{"formula": "a-SiO2 (1.4 free OH nm⁻²)", "case": "etch step (*O)3Si(OH) + HF(g) → (*O)3SiF + H2O(g) (HF replacing OH), at the Si that starts bonded to O at 1.62, O at 1.63, O at 1.65 and O at 1.66 Å, whose 1.62 Å bond breaks, 1.45 nm² cell", "xc": "rev-vdW-DF2//r²SCAN+rVV10", "remark": "r2SCAN+rVV10 missed its lab check on barriers; one patch of a glass that a learned potential made; one site of one small amorphous model; the surface is metastable, as it has a lower form", "ΔE‡ relative to the adsorbed reactants [eV]": 0.94, "TS energy relative to isolated reactants [eV]": 0.51, "reverse activation barrier with respect to the adsorbed final state [eV]": 0.96}
{"formula": "otherwise clean Si(001)-2×1 with an in-plane strain of +1.5%", "case": "reaction SiH2* → SiH* + H* (decomposition of an adsorbed fragment; the group's H moves to a surface Si atom that is two bonds from its site) bridging the two atoms of one dimer (Si and Si), 2.44 nm² cell", "xc": "r²SCAN+rVV10", "remark": "this method missed its lab check on barriers; the path was followed in a higher electronic state", "activation barrier [eV]": 1.24, "activation energy for the back reaction [eV]": 1.19}
{"formula": "β-Si3N4(0001) with 6.0 NH2 and 6.0 NH per nm²", "case": "etch step (*N)2(*NH)SiF + HF(g) → (*N)2SiF2···*NH2 (HF adding across the Si-N back bond (to *NH); biaxially strained by -2%), 1.44 nm² cell", "xc": "rev-vdW-DF2//r²SCAN+rVV10", "remark": "r2SCAN+rVV10 missed its lab check on barriers; a lower path may exist", "ΔE‡ relative to the adsorbed reactants [eV]": 1.18, "TS energy relative to isolated reactants [eV]": 0.72, "energy barrier for the reverse reaction [eV]": 0.49}
{"formula": "bare (10-10)-oriented GaN substrate", "case": "etch step *NH + HF(g) → F (on 1 Ga) + *NH-H (HF splitting its H-F bond; once the site has reacted with 1 HF), 0.99 nm² cell", "xc": "HSE06-D3(BJ)//r²SCAN+rVV10", "remark": "not checked against measurements; a higher saddle may lie on the way", "ΔE‡ relative to the adsorbed reactants [eV]": 0.97, "TS energy relative to isolated reactants [eV]": -0.14, "energy barrier for the reverse reaction [eV]": 1.19}
{"formula": "clean Si(001)-2×1", "case": "reaction H2O(g) → OH* + H* (dissociative adsorption; OH goes to the Si atom and H to the Ge atom) at neighbouring atoms of two dimers in one row (bare Si and bare Ge), 2.36 nm² cell", "xc": "r²SCAN+rVV10", "remark": "this method missed its lab check on barriers; the adsorbed state is at another site; the path was followed in a higher electronic state", "forward reaction barrier from the adsorbed state [eV]": 0.48}
{"formula": "otherwise H-terminated 4H-SiC(0001) with bilayer steps", "case": "reaction CH3Cl(g) → CH3* + Cl* (dissociative adsorption; CH3 goes to the C atom and Cl to the Si atom) at an atom of a step's edge and a top atom bonded to it (bare C and bare Si), 2.62 nm² cell", "xc": "RPBE//r²SCAN+rVV10", "remark": "r2SCAN+rVV10 missed its lab check on barriers", "forward reaction barrier from the adsorbed state [eV]": 0.74, "ETS relative to separated reactants [eV]": 0.57, "activation energy for the back reaction [eV]": 3.25}
{"formula": "Ge(111) surface with each topmost Ge atom bonded to one H atom", "case": "etch step (*Ge)3GeH + NH3(g) → (*Ge)2GeH(NH2) + *GeH (NH3 breaking the Ge-Ge back bond), 1.25 nm² cell", "xc": "RPBE//r²SCAN+rVV10", "remark": "r2SCAN+rVV10 missed its lab check on barriers", "ΔE‡ relative to the adsorbed reactants [eV]": 2.34, "TS energy relative to isolated reactants [eV]": 2.44, "energy barrier for the reverse reaction [eV]": 0.76, "overall reaction barrier, taken as the greatest climb from any state to one after it [eV]": 2.44}
{"formula": "H-covered diamond(111)", "case": "reaction H(g) + H* → H2(g) (abstraction by a radical) at a surface C atom, 0.88 nm² cell", "xc": "rev-vdW-DF2//r²SCAN+rVV10", "remark": "r2SCAN+rVV10 missed its lab check on barriers", "forward reaction barrier from the adsorbed state [eV]": 0.02, "ETS relative to separated reactants [eV]": -0.12, "Eb,rev referenced to the adsorbed products [eV]": 0.26, "overall energy barrier including desorption (largest rise from any state to a later one) [eV]": 0.07}
{"formula": "a-Al2O3 (7.2 OH/nm²)", "case": "reaction O-H* + Ru(tmm)(CO)3 → O-Ru(CO)3(tmm·H)* (Ru(tmm)(CO)3 = tricarbonyl(trimethylenemethane)ruthenium), 1.11 nm² cell", "xc": "rev-vdW-DF2//r²SCAN+rVV10", "remark": "r2SCAN+rVV10 missed its lab check on barriers; a lower path may exist; one patch of a glass that a learned potential made; the slab has a lower form", "transition-state energy relative to the adsorbed state [eV]": 1.00, "ETS relative to the separated reactants [eV]": 0.33}
{"formula": "bare Cu(111)", "case": "reaction Si2Cl6 → Si(SiCl3)Cl2* + Cl*, 0.88 nm² cell", "xc": "optB88-vdW//r²SCAN+rVV10", "remark": "r2SCAN+rVV10 missed its lab check on barriers; a lower, reacted state exists", "transition-state energy relative to the adsorbed state [eV]": 0.81}
{"formula": "a-HfO2 (6.7 OH/nm²)", "case": "reaction O-H* + Hf(OtBu)4 → O-Hf(OtBu)3* + tBuOH (Hf(OtBu)4 = tetrakis(tert-butoxo)hafnium) at a full inhibitor layer of butanethiol (bound by BuSH + OH* → C4H9S* + H2O; 3.3 per nm²), less one molecule per cell,, 1.19 nm² cell", "xc": "HSE06-D3(BJ)//r²SCAN+rVV10", "remark": "not checked against measurements; an unconfirmed saddle; crowded by its periodic images; one patch of a glass that a learned potential made", "transition-state energy relative to the adsorbed state [eV]": 0.42}
{"formula": "monolayer WS2", "case": "etch step ClF3(g) → ClF2 (near the surface, with no covalent bond to it) + F (on 1 S), where the ClF2 is held as an anion (ClF3 breaking its Cl-F bond), 1.39 nm² cell", "xc": "r²SCAN+rVV10", "remark": "not checked against measurements", "ΔE‡ relative to the adsorbed reactants [eV]": 0.38, "TS energy relative to isolated reactants [eV]": 0.01, "energy barrier for the reverse reaction [eV]": 0.32, "overall reaction barrier, taken as the greatest climb from any state to one after it [eV]": 0.38}